Calculated properties

With DFT-LDA, we obtain for rhombohedral SnSb$_2$Te$_4$ [R$\bar{3}$m] (remark: doubtful: the gap is so narrow that the bands may be crossed or inverted) a theoretical VBM–CBM gap of 0.04 eV.